First-principles data

(11-20)-oriented C2 In1 P1 Ti4 surface (space group P-6m2), 6.2 Å thick film / GGA-PBEsol / work function φ 3.74 eV
padmaite (PdBiSe), (001) face, 9.6 Å thick film / GGA-PBEsol / work function φ 4.42 eV
Cu1 Ge2 Mg2 Ni1, (010) slab, ~12 Å slab cut parallel to the {001} planes of the tetragonal parent structure / DFT-LDA / work function φ 3.55 eV
(100)-oriented Ge1 Hf1 Ta1 surface (space group P4/nmm), 9.5 Å thick film / GGA-PBEsol / work function φ 4.25 eV
(10-10)-oriented Mn4 Nb1 Zr1 surface (space group P-3m1), 12.5 Å thick film / GGA-PBEsol (remark: doubtful) / work function φ 3.87 eV
TaNbCN (space group P3m1), (11-20) surface, 4.5 Å film / GGA-PBEsol / work function φ 4.13 eV
(110)-oriented Ba1 Cu4 P2 surface (space group C2/m), 3.8 Å thick film / GGA-PBEsol / work function φ 4.00 eV
(100)-oriented Ag2 Cu5 surface (space group I4/mmm), 5.5 Å thick film / HSE / work function φ 4.32 eV
(110)-oriented Fe1 Mg1 Sc2 surface (space group P4/mmm), 11.0 Å thick film / HSE / work function φ 3.48 eV
(100)-oriented N1 Ta2 Zr1 surface (space group P4/nmm), 6.6 Å thick film / HSE / work function φ 3.63 eV
(110)-oriented Pd1 Pt2 surface (space group I4/mmm), 5.9 Å thick film / r²SCAN+D3(BJ)-ATM / work function φ 5.46 eV
ThSi2-type YSi2 (space group I41/amd), (110) surface, 8.3 Å film / HISS / work function φ 3.89 eV [lab value: YSi2 (phase not stated): work function = 3 eV]
(001)-oriented Pt2 Ru1 surface (space group I4/mmm), 5.8 Å thick film / r²SCAN+SOC / work function φ 5.47 eV
Ir2 Si1 Zr1, (001) slab, ~10 Å thick, indexed on the ordered crystal's axes, outermost Ir replaced by Ru / HSE / work function φ 3.35 eV
(100)-oriented Nb1 Sn1 Y1 surface (space group P4/nmm), 6.2 Å thick film / r²SCAN / work function φ 3.70 eV
(010)-oriented Ag2 Au3 Ba3 surface (space group Cmcm), 11.6 Å thick film / HSE / work function φ 2.14 eV
Zr6GeSb2 (space group P-62m), (10-10) surface, 13.0 Å film / BEEF-vdW / work function φ 3.91 eV
RuAl2 (space group I4/mmm), (101) surface, 11.7 Å film / HSE (remark: doubtful: the k-mesh, or the interpolation on it, may be too coarse) / work function φ 4.24 eV
(11-20)-oriented Al3 Pd4 Ti1 surface (space group R-3m), 8.7 Å thick film / HSE12 / work function φ 4.63 eV
C1 S2 V2 (space group P-3m1), 2D form, number of layers: 3 / rVV10 / work function φ 5.69 eV
(001)-oriented Co3 Nb1 surface (space group Pmmn), 9.0 Å thick film / r²SCAN (remark: doubtful) / work function φ 4.09 eV
(10-11)-oriented Cu2 Mg4 Y1 surface (space group R-3m), 4.1 Å thick film / DFT-LDA / work function φ 3.58 eV
Ag6Al, (101) film, about 9 Å thick ({771} on the underlying cubic axes), with Au for the outermost Ag / r²SCAN / work function φ 4.35 eV
F3 In1 Li1, (001) slab, ~13 Å thick, indexed on the ordered crystal's axes, outermost In replaced by Tl / r²SCAN / work function φ 6.41 eV
MgScGa (space group F-43m), (110) surface, 6.8 Å film / TM / work function φ 3.97 eV
Y2IrSi2, (100) film, about 13 Å thick (on the ordered crystal's own axes), with La for the outermost Y / HSE / work function φ 2.88 eV
(100)-oriented La4 O1 Sn2 surface (space group I4/mmm), 7.2 Å thick film / GGA-PBEsol / work function φ 2.87 eV
(10-10)-oriented Pb1 Yb1 Zn1 surface (space group P6_3mc), 12.2 Å thick film / DFT-LDA / work function φ 4.40 eV
(101)-oriented Cu1 Ru4 Ti5 surface (space group P4/m), 11.1 Å thick film / r²SCAN+SOC / work function φ 3.49 eV
(10-11)-oriented Al2 Cu3 surface (space group R-3m), 9.3 Å thick film / GGA-PBEsol / work function φ 4.41 eV
(100)-oriented plutonium oxychloride surface (space group P4/nmm), 5.9 Å thick film / GGA-PBEsol (remark: doubtful) / work function φ 3.26 eV
(100)-oriented Ge2 In1 Pd7 surface (space group I4/mmm), 8.0 Å thick film / rev-vdW-DF2 / work function φ 4.70 eV